Computed values

1. Li6MgAl2 [R-3m]: DFT (r2SCAN) root-mean-square band velocity at EF 7.02 10⁵ m/s, a-axis plasma energy ħω_p 4.29 eV, unscreened plasma frequency along b 4.29 eV, ωp,c 5.35 eV